Computed values

We ran optB88-vdW//r2SCAN+rVV10 on the reaction O-H* + MoO2Cl2 → O-MoO2Cl* + HCl at a full inhibitor layer of (dimethylamino)dimethyl(3,3,3-trifluoropropyl)silane (bound by SiMe2(C2H4CF3)(NMe2) + H* → SiC5H10F3* + C2H7N; 1.8 per nm²) on a-Al2O3 (7.2 OH/nm²) (1.11 nm² supercell) (remark: not checked against measurements; from a constrained structure, not a true saddle; one patch of a glass that a learned potential made; the slab has a lower form) and found that its transition-state energy (relative to the separated reactants) is 0.40 eV and its activation barrier (from the adsorbed state) is 0.96 eV.
When the reaction Hf(NEtMe)4 → Hf(NEtMe)3* + NEtMe* (opening one of the surface's Si-Si bonds; Hf(NEtMe)4 = tetrakis(ethylmethylamido)hafnium) on dimerized Si(100)-(2×1) surface saturated with one Cl atom per dimer atom (1.18 nm² supercell) is calculated with ωB97M-V//r2SCAN+rVV10 (remark: r2SCAN+rVV10 missed its lab check on barriers; a higher saddle may lie on the way; a lower path may exist; crowded by its periodic images), the transition-state energy (relative to the separated reactants) is 1.95 eV.
We ran optB88-vdW//r2SCAN+rVV10 on the reaction Hf(NMe2)4 → HfC8H24N4(H)* (in which the surface's O-H bond parts, with what it took from the surface in brackets; Hf(NMe2)4 = tetrakis(dimethylamido)hafnium) at a full inhibitor layer of octylphosphonic acid (bound by OctPO3H2 + OH* → PC8H17O3* + H* + H2O; 5.0 per nm²), less one molecule per cell, on a-HfO2 (6.7 OH/nm²) (1.19 nm² supercell) (remark: not checked against measurements; from a constrained structure, not a true saddle; one patch of a glass that a learned potential made; the reference layer relaxed to a lower form) and found that its transition-state energy (relative to the separated reactants) is 2.68 eV and its activation barrier (from the adsorbed state) is 3.74 eV.
We ran rev-vdW-DF2//r2SCAN+rVV10 on the reaction WF6 → WF5* + F* at a full inhibitor layer of acetylacetone (enol) (bound by Hacac → C5H7O2* + ½ H2; 2.7 per nm²) on bare W(110) surface (1.48 nm² supercell) (remark: not checked against measurements; the inhibitors move aside, over an unknown barrier; the top may be a constrained point on the way into the layer) and found that its transition-state energy (relative to the separated reactants) is 1.03 eV and its shift of the transition-state energy by the inhibitor (inhibited less uninhibited surface, each at its best site) is 2.61 eV.
When the reaction O-H* + Mo(NMe2)4 → O-Mo(NMe2)3* + HNMe2 (Mo(NMe2)4 = tetrakis(dimethylamido)molybdenum) at a full inhibitor layer of bis(dimethylamino)dimethylsilane (bound by SiMe2(NMe2)2 + H* → SiC4H12N* + C2H7N; 2.1 per nm²), less one molecule per cell, on a-SiO2 (4.1 OH/nm²) (1.45 nm² supercell) is calculated with r2SCAN+rVV10 (remark: not checked against measurements; one patch of a glass that a learned potential made; the reference layer relaxed to a lower form; the slab has a lower form), the transition-state energy (relative to the separated reactants) is -0.26 eV, the activation barrier (from the adsorbed state) is 0.43 eV, the reaction energy (from the separated reactants to the adsorbed products) is -1.06 eV and the reaction energy (from the separated reactants to the separated products) is -0.60 eV.
When the reaction Ru(tmm)(CO)3 → Ru(tmm)(CO)2* + CO* (Ru(tmm)(CO)3 = tricarbonyl(trimethylenemethane)ruthenium) at a full inhibitor layer of imidazole (bound by imidazole → C3H3N2* + ½ H2; 3.9 per nm²), less one molecule per cell, on bare TiN(100) surface (1.78 nm² supercell) is calculated with rev-vdW-DF2//r2SCAN+rVV10 (remark: not checked against measurements; from a constrained structure, not a true saddle; the inhibitors move aside, over an unknown barrier; the top may be a constrained point on the way into the layer), the transition-state energy (relative to the separated reactants) is 0.01 eV and the shift of the transition-state energy by the inhibitor (inhibited less uninhibited surface, each at its best site) is 0.31 eV.
When the reaction [C3H4F3S]* + HfCl4 → Cl* + [C3H4F3S]HfCl3 at a full inhibitor layer of CF3C2H4SH (bound by CF3C2H4SH → C3H4SF3* + ½ H2; 5.7 per nm²), less one molecule per cell, on bare Ru(0001) surface (1.57 nm² supercell) is calculated with rev-vdW-DF2//r2SCAN+rVV10 (remark: not checked against measurements; from a constrained structure, not a true saddle; the products lie above the transition state; the reference layer relaxed to a lower form; the top may be a constrained point on the way into the layer), the transition-state energy (relative to the separated reactants) is 0.54 eV.
We ran optB88-vdW//r2SCAN+rVV10 on the reaction Ru(cymene)* + H2 → RuH(cymene)* + H* (with that H on an atom that held the fragment) on amorphous MoO3 with 4.1 OH per nm² (a model of molybdenum's native oxide), carrying the product of Ru(cymene)(chd) → Ru(cymene)* + chd (1.46 nm² cell) (remark: not checked against measurements; a lower path may exist; from a constrained structure, not a true saddle; one patch of a glass that a learned potential made; the precursor's own reaction is doubtful) and found that its transition-state energy (relative to the separated reactants) is 0.13 eV.